{"formula": "Pd5CuZn4", "sg": "P4/mmm", "xc": "r2SCAN", "mean interband ε″ (800–2500 nm)": 23}
{"formula": "Nd1 O14 Pr3 Zr4", "sg": "R-3m", "xc": "r2SCAN", "mean Pr Bader volume [Å^3]": 17.0, "mean Nd Bader volume [Å^3]": 16.5, "mean Zr Bader volume [Å^3]": 10.1, "mean O Bader volume [Å^3]": 14.5}